Computed values

## monoclinic GaAlCdSe₄ (C2)
r²SCAN results
energy of mixing from CdGa2Se4 and CdAl2Se4 in the I-4 structure: 0.975 meV/atom